| crystal | symmetry | system | functional | result |
|---|---|---|---|---|
| chalcopyrite zinc germanium phosphide | - | under biaxial strain of -1.5% in the (110) plane, other dimensions fixed | HSE06 | mean distance to the nearest neighbour 2.316 Å; shortest distance from Ge to its first shell of neighbours 2.305 Å; longest distance from Ge to its first shell of neighbours 2.313 Å |
| Fe6ZrGe4 | R-3m | spins 120° order | LDA | density of states within about 0.4 eV of the Fermi level 1.336 states/eV per atom; largest spin moment on one atom 1.235 μB; energy relative to the parallel start 129.9 meV per Fe atom |